Simulation summary

SevenNet-l3i5+D3(BJ) (machine-learned potential) predicts that half-Heusler YPtSb has a Hill shear modulus of 40.44 GPa, an E_VRH of 107.8 GPa, an elastic stiffness c11 of 158.8 GPa, an elastic stiffness c12 of 82.15 GPa, an elastic stiffness c44 of 41.89 GPa and a polycrystalline Poisson's ratio ν (Hill average) of 0.333.